DFT results

According to r2SCAN, tetragonal BaSr2Zn (space group I4/mmm, #139) has a volume per atom of 44.2 A^3/atom.
According to MACE-MPA-0 (machine-learned potential), La2AgP2O (space group C2/m) has a volume per atom of 21.2 A^3/atom.